{"formula": "CoSnF7", "sg": "P-1, #2", "xc": "r2SCAN+U+rVV10", "density [g/cm³]": 4.63, "energy above competing phases [meV/atom]": 11}
{"formula": "Ba2La2NiAs4", "sg": "P2_1/c, #14", "xc": "r2SCAN", "density [g/cm³]": 5.67, "energy above competing phases [meV/atom]": 86, "cohesive energy [eV/atom]": 4.44, "states at Fermi level [per eV per atom]": 0.19}
{"formula": "MgNb2N4", "sg": "Fd-3m, #227", "xc": "r2SCAN", "density [g/cm³]": 5.19, "energy above competing phases [meV/atom]": 82, "cohesive energy [eV/atom]": 5.92}
{"formula": "Nb3V2Te4", "sg": "C2/m, #12", "xc": "r2SCAN", "density [g/cm³]": 7.03, "energy above competing phases [meV/atom]": 52, "cohesive energy [eV/atom]": 4.66}
{"formula": "CaRuSb2Te6", "sg": "Pm, #6", "xc": "r2SCAN", "density [g/cm³]": 6.06, "energy above competing phases [meV/atom]": 67, "cohesive energy [eV/atom]": 3.21, "states at Fermi level [per eV per atom]": 0.06}
{"formula": "HfInGa2", "sg": "Cmcm", "xc": "r2SCAN", "density [g/cm³]": 9.47, "energy above competing phases [meV/atom]": 42, "cohesive energy [eV/atom]": 3.94, "states at Fermi level [per eV per atom]": 0.34}
{"formula": "Zn2Ga3Ge5", "sg": "I4/mmm, #139", "xc": "r2SCAN", "density [g/cm³]": 5.80, "energy above competing phases [meV/atom]": 242, "cohesive energy [eV/atom]": 2.84, "states at Fermi level [per eV per atom]": 0.32}
{"formula": "ScWAs3", "sg": "Cm", "xc": "r2SCAN+rVV10", "density [g/cm³]": 8.19, "energy above competing phases [meV/atom]": 89, "cohesive energy [eV/atom]": 4.97, "states at Fermi level [per eV per atom]": 0.35}